Computed values

Tersoff (force field) gives 4H-Ge in P6_3/mmc (+2% equibiaxial strain in (0001)) an energy relative to the unstrained cell of 9.987 meV/atom and a mean in-plane stress, positive in tension of 3.414 GPa.
PET-OMAD-S (machine-learned potential) predicts that In2PAs in P-4m2 (-3% equibiaxial strain in (001)) has an energy relative to the unstrained cell of 12.29 meV/atom and a mean in-plane stress, positive in tension of -2.481 GPa.
PBEsol gives GaReBe4 in F-43m (+2% [111] uniaxial strain) (remark: doubtful) an energy relative to the unstrained cell of 0.358 meV/atom.
RPBE predicts that AlTlF4 in P4/mmm (+3% uniaxial deformation along [001], cell otherwise fixed) has an energy relative to the unstrained cell of 2.848 meV/atom and a uniaxial stress, positive in tension of 1.906 GPa.
GFN1-xTB (tight binding) predicts that WMoSe4 in P-3m1 (+1.5% biaxial strain in the (0001) plane) has an energy relative to the unstrained cell of 4.709 meV/atom and a mean in-plane stress, positive in tension of 2.526 GPa.
MACE-MPA-0 (machine-learned potential) predicts that Ge9Si in R3m (-1% uniaxial strain along [11-20]) has an energy relative to the unstrained cell of 0.841 meV/atom and a uniaxial stress, positive in tension of -1.173 GPa.
GFN1-xTB (tight binding) gives Ga2InP3 in P3m1 (-2% [0001] uniaxial strain) an energy relative to the unstrained cell of 3.385 meV/atom and a uniaxial stress, positive in tension of -2.348 GPa.
SevenNet-l3i5 (machine-learned potential) predicts that Mo3WNb2 in Cmm2 (-3% equibiaxial strain in (001)) has an energy relative to the unstrained cell of 24.77 meV/atom and a mean in-plane stress, positive in tension of -8.908 GPa.
PBE predicts that NbTaO5 in Pm (+1.5% uniaxial deformation along [001], cell otherwise fixed) has an energy relative to the unstrained cell of 2.821 meV/atom and a uniaxial stress, positive in tension of 4.593 GPa.
PET-OMat-S (machine-learned potential) gives Ti2ZrN3 in Immm (-0.5% equibiaxial strain in (010)) an energy relative to the unstrained cell of 0.787 meV/atom and a mean in-plane stress, positive in tension of -2.458 GPa.
r²SCAN predicts that LaScAl2O6 in Imm2 (+1.5% uniaxial strain along [001]) has an energy relative to the unstrained cell of 2.358 meV/atom and a uniaxial stress, positive in tension of 5.107 GPa.
CHGNet 0.3.0 (machine-learned potential) predicts that NbTi5N6 in C2/m (-1.5% equibiaxial strain in (001)) has an energy relative to the unstrained cell of 4.078 meV/atom and a mean in-plane stress, positive in tension of -4.417 GPa.
PBE gives 3R-InCuO2 (+2% biaxial strain parallel to (0001), zero out-of-plane strain) an energy relative to the unstrained cell of 6.066 meV/atom.
MACE-MPA-0 (machine-learned potential) predicts that C54-TiSi2 (+2% equibiaxial strain in (001)) has an energy relative to the unstrained cell of 9.244 meV/atom and a mean in-plane stress, positive in tension of 5.268 GPa.
PET-MAD-S 1.6+D3(BJ) (machine-learned potential) gives Sn2S3Se in P3m1 (+1% equibiaxial strain in (0001)) an energy relative to the unstrained cell of 2.134 meV/atom and a mean in-plane stress, positive in tension of 1.458 GPa.
PET-OMat-S (machine-learned potential) gives rutile GeO2 in P42/mnm (+1.5% biaxial strain in the (001) plane) an energy relative to the unstrained cell of 3.868 meV/atom and a mean in-plane stress, positive in tension of 4.017 GPa.
PET-OMat-S (machine-learned potential) predicts that Sn2Fe5HfGe2 in Cm (+2% equibiaxial strain in (100)) has an energy relative to the unstrained cell of 8.161 meV/atom and a mean in-plane stress, positive in tension of 3.861 GPa.
SevenNet-l3i5+D3(BJ) (machine-learned potential) gives gray As (-1.2% [1-100] uniaxial strain) an energy relative to the unstrained cell of 0.688 meV/atom and a uniaxial stress, positive in tension of -0.848 GPa.
PBE gives GaIn2ScO6 in R3 (+3% equibiaxial strain in (0001)) (remark: doubtful) an energy relative to the unstrained cell of 21.08 meV/atom.
r2SCAN+rVV10 predicts that Cd3ZnO4 in P-43m (-1% equibiaxial strain in (001)) has an energy relative to the unstrained cell of 0.454 meV/atom and a mean in-plane stress, positive in tension of -0.487 GPa.
PBEsol predicts that yuanjiangite (SnAu) (+1% equibiaxial strain in (10-10)) (remark: doubtful) has an energy relative to the unstrained cell of 0.800 meV/atom.
r²SCAN predicts that Na2H3CO4F in P21/m (+1% biaxial strain in the (010) plane) has an energy relative to the unstrained cell of 0.436 meV/atom and a mean in-plane stress, positive in tension of 1.138 GPa.
PET-OMat-S (machine-learned potential) predicts that YLuO3 in P3m1 (-0.5% [11-20] uniaxial strain) has an energy relative to the unstrained cell of 0.050 meV/atom and a uniaxial stress, positive in tension of -0.220 GPa.
PBEsol gives SnSiO4 in Cmmm (-0.5% biaxial strain in the (001) plane) an energy relative to the unstrained cell of 0.744 meV/atom and a mean in-plane stress, positive in tension of -2.112 GPa.
PBEsol gives Si5Ge3 in P-43m (-2.25% uniaxial deformation along [110], cell otherwise fixed) an energy relative to the unstrained cell of 5.880 meV/atom and a uniaxial stress, positive in tension of -4.013 GPa.
MACE-MPA-0 (machine-learned potential) gives BiFe2KAs in I4mm (+0.75% equibiaxial strain in (100)) an energy relative to the unstrained cell of 0.041 meV/atom and a mean in-plane stress, positive in tension of 0.056 GPa.
PET-OMAD-S (machine-learned potential) predicts that Ga4B3P7 in Cm (-1.5% uniaxial strain along [001]) has an energy relative to the unstrained cell of 2.320 meV/atom and a uniaxial stress, positive in tension of -3.068 GPa.
PET-OMat-S+D3(BJ) (machine-learned potential) gives TiZrPbSrO6 in F-43m (+2.4% equibiaxial strain in (001)) an energy relative to the unstrained cell of 15.36 meV/atom and a mean in-plane stress, positive in tension of 7.391 GPa.
PET-MAD-S 1.6 (machine-learned potential) predicts that SrAgBi in P63/mmc (+2.25% shear strain between [11-20] and [0001]) has an energy relative to the unstrained cell of 1.045 meV/atom and a shear stress of 0.481 GPa.
rigid-ion Morse (force field) predicts that hexagonal delafossite CuScO2 (+2.4% equibiaxial strain in (10-10)) has an energy relative to the unstrained cell of 16.85 meV/atom and a mean in-plane stress, positive in tension of 8.357 GPa.
PET-OMat-S (machine-learned potential) gives VTiGe4 in F222 (+3% [010] uniaxial strain) an energy relative to the unstrained cell of 7.951 meV/atom and a uniaxial stress, positive in tension of 5.264 GPa.
r²SCAN gives Sb4Se3SI4 in Pm (-2% uniaxial strain along [100]) (remark: doubtful: it includes the strain energy of another functional's geometry) an energy relative to the unstrained cell of 5.420 meV/atom.